Crystal; Symmetry; Case; Theory; Remark; Result
CaNb2O21P6; C2/m; (110) surface plane, top layer 2 O (out of 3 O), then O (out of 3 O) and 2 P, from the bulk band edges; hybrid DFT (HSE06); -; conduction band minimum below the vacuum level 6.58 eV
Fe5CaO7; Cmcm; (130) surface plane, top layer CaO (out of CaO3), then 2 O, 2 Fe, 2 O (out of CaO3), 2 Fe, 2 O, 2 Fe, 2 O, 2 Fe, CaO3, 2 Fe, 2 O, 2 O, 2 Fe, CaO3 and 2 Fe; r2SCAN+U; -; m_loc of the uppermost Fe sites 3.28 μ_B
TmRbO2; R-3m; V_Rb defect, in the growth that favours it most; r2SCAN with HSE06 band edges; further charges may be stable; defect formation energy E^f for a mid-gap Fermi level -0.44 eV
TaPtBaO6; P312; (0001) surface plane, top layer a half layer of Ba, then 3 O; DFT (r2SCAN); -; E_vac − EF 3.69 eV
quartz (silica); P3_221; Mg_Si–C_O complex; DFT (r2SCAN); C_O–Mg_Si(-4) may not be converged; E_bind (isolated defects minus complex) for C_O²⁻ + Mg_Si²⁻ -> (C_O-Mg_Si)⁴⁻ -3.87 eV
Co2Sc3Si3; Cmcm; (010) surface plane, top layer 2 Sc, then 2 Si; DFT (r2SCAN); -; E_vac − EF 3.31 eV
AgSbTeO6; P-31c; (11-24) surface plane, top layer O, then AgSbTeO4, from the bulk band edges; hybrid DFT (HSE06); -; VBM depth below vacuum 7.08 eV
AgBi3O10P2; P1; Ag_i defect; r2SCAN with HSE06 band edges; -; "ZPL energy for hole capture by the 0 charge state 2.44 eV; lattice relaxation energy for hole capture by the 0 charge state 0.73 eV; vertical emission energy for radiative hole capture by the 0 state 1.70 eV; luminescence band width at 300 K for capture of a hole by the defect with charge 0 0.54 eV"
wurtzite gallium nitride; -; V_N–Al_Ga complex; hybrid DFT (HSE06); -; "defect magnetic moment μ in the q = +3 state 0 μ_B; defect magnetic moment μ in the q = +1 state 0 μ_B; defect magnetic moment μ in the q = 0 state 1 μ_B"
zinc-blende AlAs; F-43m; O on As's site next to interstitial H; hybrid DFT (HSE06); "the host may rearrange around O_As–H_i(-2); at or just beyond a band edge in HSE06"; "transition level (0/2-) above Ev 2.13 eV; transition level (0/2-) below Ec -0.04 eV"
PaInI6; C2/m; -; r2SCAN+rVV10; -; "calculated energy band gap of an isolated layer 0.96 eV; calculated Eg,dir (monolayer) 0.96 eV; calculated monolayer bandgap with SOC 0.82 eV"
AlGaZnO4; Imma; N_O defect, site 8i at 0.23 0.25 0.02; r2SCAN with HSE06 band edges; -; "number of unpaired electrons in the +3 charge state 0.00; number of unpaired electrons in the +2 charge state 1; number of unpaired electrons in the +1 charge state 2; number of unpaired electrons in the 0 charge state 1; number of unpaired electrons in the -1 charge state 0.00"
CuTi(PO4)2; P21/m; (010) surface, ending in O over O and CuTiP2O4; DFT (r2SCAN); -; outward relaxation of surface O atoms relative to the slab center -0.25 angstrom
Rb3Nb2Br9; P63/mmc; (10-11) surface, ending in Br over Rb; r2SCAN+rVV10; -; "energy of occupied surface states above the valence band maximum 0.22 eV; depth of empty surface states below the conduction band minimum 0.19 eV; isotropic surface stress f (tensile positive) -0.1 N/m"
BaSrCu2Se2F2; P4mm; Li on Sr's site; DD-RSH-CAM; -; "acceptor level (0/-) above Ev 0.10 eV; acceptor level (0/-) below Ec 3.35 eV"
ordered Mg0.5Zn0.5Se; R3m; Li_Mg defect, in the growth that favours it most; r2SCAN+rVV10 with HSE06 band edges; further charges may be stable; "defect formation energy of the 0 charge state for EF at the valence band edge 0.97 eV; defect formation energy of the -1 charge state for EF at the valence band edge 1.61 eV"